First-principles data

Ti2V2GaC3 (P63/mmc) | DFT (r2SCAN) | compression modulus: 214 GPa
zinc silicate-III | DFT (r2SCAN) | compression modulus: 87 GPa
Hf₂AlB₆ (hafnium aluminum boride) (P6/mmm, hexagonal) | DFT (r2SCAN) | compression modulus: 228 GPa
AlCuSi₂P₄ (Pmn2₁, orthorhombic) | DFT (r2SCAN) | compression modulus: 102 GPa
Cd₂SF₂ (P-3m1, trigonal) | r²SCAN+rVV10 | compression modulus: 99 GPa
FeAlO3 (C2/m) | r²SCAN+U | compression modulus: 183 GPa
BiGaO₃ (bismuth gallium oxide) (Pcca, orthorhombic) | DFT (r2SCAN) | compression modulus: 94 GPa
Nb₆O (niobium oxide) (C2/m, monoclinic) | DFT-PBEsol | compression modulus: 204 GPa